compound & symmetry & functional & result \\
\hline
CdZn3SSeTe2 & Amm2 & Stillinger-Weber (force field) & shear modulus (Hill average) 29.90 GPa; Young's modulus (Hill average) 78.13 GPa; highest zone-centre vibration of the computed cell 409.6 cm⁻¹; energy of mixing from Cd4SSeTe2 and Zn4SSeTe2 in the Amm2 structure 9.152 meV/atom; Poisson's ratio (Hill average) 0.307; longitudinal speed of sound in a polycrystal 4.469 km/s \\
intermetallic TiTa$_{6}$Nb$_{2}$ & No. 164 & MACE-MPA-0 (machine-learned potential) & shear modulus (Hill average) 24.89 GPa; Young's modulus (Hill average) 71.22 GPa; elastic constant C11 203.0 GPa; elastic constant C12 156.2 GPa; elastic constant C13 156.7 GPa; elastic constant C33 200.5 GPa \\
rubidium copper bismuth antimonide Rb$_{5}$CuBiSb & No. 160 & r2SCAN meta-GGA & shear modulus (Hill average) 4.76 GPa; Young's modulus (Hill average) 12.89 GPa; energy of mixing from Rb5CuSb2 and Rb5CuBi2 in the R-3m structure 0.495 meV/atom; Poisson's ratio (Hill average) 0.354; longitudinal speed of sound in a polycrystal 2.249 km/s; transverse speed of sound in a polycrystal 1.070 km/s \\
manganese aluminum germanide & No. 107 & r2SCAN meta-GGA & shear modulus (Hill average) 128.2 GPa; Young's modulus (Hill average) 306.8 GPa; elastic constant C11 297.1 GPa; elastic constant C12 101.4 GPa; elastic constant C13 109.0 GPa; elastic constant C33 283.8 GPa \\
In2PSb & Ima2 & PET-MAD-S 1.6 (machine-learned potential) & shear modulus (Hill average) 23.15 GPa; Young's modulus (Hill average) 60.43 GPa; Poisson's ratio (Hill average) 0.305; Vickers hardness (empirical estimate) 3.496 GPa; longitudinal speed of sound in a polycrystal 3.955 km/s; transverse speed of sound in a polycrystal 2.096 km/s \\
intermetallic RuCuAl$_{2}$ & No. 225 & MACE-MPA-0 (machine-learned potential) & shear modulus (Hill average) 60.50 GPa; Young's modulus (Hill average) 163.8 GPa; elastic constant C11 224.5 GPa; elastic constant C12 167.7 GPa; elastic constant C44 99.79 GPa; Poisson's ratio (Hill average) 0.354 \\
NaSr$_{2}$O$_{6}$At & No. 225 & PET-MAD-S 1.6+D3(BJ) (machine-learned potential) & shear modulus (Hill average) 66.88 GPa; Young's modulus (Hill average) 161.9 GPa; elastic constant C11 208.1 GPa; elastic constant C12 35.85 GPa; elastic constant C44 56.43 GPa; highest zone-centre vibration of the computed cell 732.4 cm⁻¹ \\
ordered ZrS$_{1.5}$Se$_{0.5}$ & No. 12 & PET-OMat-S+D3(BJ) (machine-learned potential) & shear modulus (Hill average) 19.40 GPa; Young's modulus (Hill average) 49.54 GPa; Poisson's ratio (Hill average) 0.277 \\